{"formula": "MnFe₆Co", "sg": "P4/mmm", "case": "P4/mmm configuration, 100% heteroatomic pairs", "xc": "revPBE", "remark": "doubtful: it includes the strain energy of another functional's geometry", "energy relative to the P4/mmm ordering with 0% unlike pairs [meV per atom]": 8.217}